Computed values

monoclinic zirconium vanadium sulfide (ZrVS₄) (space group C2/m, no. 12) by r2SCAN+rVV10 => plasma frequency ω_p 1.59 eV, root-mean-square Fermi velocity 2.70 ×10⁵ m/s, product of resistivity and mean free path 56.0 ×10⁻¹⁶ Ω m², minimum plasma frequency 0.50 eV, maximum Drude plasma frequency 2.12 eV, ρ × λ (best axis) 31.7 ×10⁻¹⁶ Ω m²
Y4PdGe8 (space group Pmm2) by r2SCAN meta-GGA => plasma frequency ω_p 4.23 eV, root-mean-square Fermi velocity 6.92 ×10⁵ m/s, product of resistivity and mean free path 20.4 ×10⁻¹⁶ Ω m², minimum plasma frequency 1.82 eV, maximum Drude plasma frequency 5.16 eV, ρ × λ (best axis) 14.0 ×10⁻¹⁶ Ω m²
tetragonal MgZr₃Rh₂ intermetallic (space group P4mm, no. 99) by r2SCAN meta-GGA => plasma frequency ω_p 2.77 eV, root-mean-square Fermi velocity 3.25 ×10⁵ m/s, product of resistivity and mean free path 22.1 ×10⁻¹⁶ Ω m², minimum plasma frequency 2.06 eV, maximum Drude plasma frequency 3.06 eV, ρ × λ (best axis) 18.5 ×10⁻¹⁶ Ω m²
tetragonal CrNi intermetallic (space group P4/mmm, no. 123) by r2SCAN meta-GGA => plasma frequency ω_p 4.12 eV, root-mean-square Fermi velocity 3.12 ×10⁵ m/s, product of resistivity and mean free path 9.73 ×10⁻¹⁶ Ω m², minimum plasma frequency 3.66 eV, maximum Drude plasma frequency 4.92 eV, ρ × λ (best axis) 6.74 ×10⁻¹⁶ Ω m²
tetragonal Pt₃Ga intermetallic (space group I4/mcm, no. 140) by r2SCAN meta-GGA => plasma frequency ω_p 3.96 eV, root-mean-square Fermi velocity 4.06 ×10⁵ m/s, product of resistivity and mean free path 13.4 ×10⁻¹⁶ Ω m², minimum plasma frequency 3.67 eV, maximum Drude plasma frequency 4.10 eV, ρ × λ (best axis) 12.4 ×10⁻¹⁶ Ω m²
monoclinic Ca₃Ag₄In₇ intermetallic (space group C2/m, no. 12) by r2SCAN meta-GGA => plasma frequency ω_p 4.19 eV, root-mean-square Fermi velocity 6.50 ×10⁵ m/s, product of resistivity and mean free path 19.7 ×10⁻¹⁶ Ω m², minimum plasma frequency 3.62 eV, maximum Drude plasma frequency 4.99 eV, ρ × λ (best axis) 14.4 ×10⁻¹⁶ Ω m²
Sc4GeC2Sb (space group P-6m2) by r2SCAN meta-GGA => plasma frequency ω_p 4.69 eV, root-mean-square Fermi velocity 6.75 ×10⁵ m/s, product of resistivity and mean free path 18.5 ×10⁻¹⁶ Ω m², minimum plasma frequency 0.95 eV, maximum Drude plasma frequency 5.70 eV, ρ × λ (best axis) 12.8 ×10⁻¹⁶ Ω m²
orthorhombic cobalt palladium phosphide (Co₂PdP) (space group Cmcm, no. 63) by r2SCAN meta-GGA => plasma frequency ω_p 3.81 eV, root-mean-square Fermi velocity 3.83 ×10⁵ m/s, product of resistivity and mean free path 14.7 ×10⁻¹⁶ Ω m², minimum plasma frequency 3.51 eV, maximum Drude plasma frequency 4.04 eV, ρ × λ (best axis) 13.8 ×10⁻¹⁶ Ω m²